Calculated properties

Q: What does the study of doping limits (r2SCAN, against HSE06's band edges) give for monoclinic neodymium molybdenum oxide (Nd₂Mo₃O₁₂) (space group #15)?
A: The n-type doping limit below the conduction-band bottom is 0.35 eV and the p-type doping limit above the valence-band top is 2.46 eV.

Q: What does r²SCAN give for the (100) facet of tetragonal chromium silicide (Cr₅Si₃) (space group #140)?
A: The surface energy is 1.87 J/m².